Calculated properties

compound & case & theory & remark & result \\
\hline
free-standing (111) slab of polar orthorhombic (Pca21) ZrO$_2$ with 4 cation layers & polar along c, F⁻ addition (positive face) paired with O-to-F exchange (negative face), 1 of each per cell, in-plane area 46 Å² & r2SCAN+rVV10 & not checked against measurements & mean bond length of F bound to 1 cation (at the polarization's positive face) 1.98 Å; mean Bader charge of F bound to 1 cation (at the polarization's positive face) -0.75 e; average bond length of 2-fold coordinated O at the positive polar surface 2.00 angstrom; mean net Bader charge of O coordinated to 2 metal atoms at the positive polar face -1.25 e; average bond length of 3-fold coordinated O at the positive polar surface 2.18 angstrom; mean net Bader charge of O coordinated to 3 metal atoms at the positive polar face -1.33 e \\
isolated slab with 5 metal-atom layers built from bulk P21/c Hf$_{0.5}$Zr$_{0.5}$O$_2$ in the (-111) orientation & alternating Hf/Zr layers, 2 substitution(s) of 2 F for one O per 44 Å² cell on each side & r2SCAN+rVV10 & not checked against measurements & mean bond length of F bound to 1 cation (at the face with the higher vacuum level) 1.90 Å; mean Bader charge of F bound to 1 cation (at the face with the higher vacuum level) -0.67 e; average bond length d$_{avg}$ of F coordinated to 2 metal atoms at the surface with higher E$_{vac}$ 2.11 angstrom; Bader charge averaged over F atoms bound to 2 cations on the face of higher vacuum level -0.74 e; average bond length d$_{avg}$ of F coordinated to 3 metal atoms at the surface with higher E$_{vac}$ 2.24 angstrom; Bader charge averaged over F atoms bound to 3 cations on the face of higher vacuum level -0.79 e \\
free-standing (010) slab of polar orthorhombic (Pca21) HfO$_2$ with 6 cation layers & polar c axis, coverage of 2 HF per 26 Å² on each face & r2SCAN+rVV10 & not checked against measurements & mean cation–fluorine bond length for 1-fold coordinated surface fluorine 1.93 angstrom; mean net atomic charge from Bader analysis for surface fluorine bound to 1 cation -0.71 e; average surface M–O_4c bond length 2.16 angstrom; mean Bader charge of 4-coordinate oxygen at the surface -1.34 e; ⟨M–OH⟩ bond length for surface OH shared by 2 metal centers 2.13 angstrom; mean Bader charge of surface μ_2-OH -0.65 e \\